With GGA-PBEsol, we obtain for PtFe3 (P2/m) a calculated band gap of 0.00 eV.
Calculations on CuAu-ordered Ga$_2$SbAs (P$\bar{4}$m2) (applied [110]–[001] shear of +1.12%) with rSCAN (remark: doubtful: the gap is so narrow that the bands may be crossed or inverted) yield a calculated smallest valence-to-conduction band gap at the same k-point of 0.027 eV. In experiments on unstrained GaAs0.5Sb0.5 (alloy, F-43m), the band gap is 0.81 eV.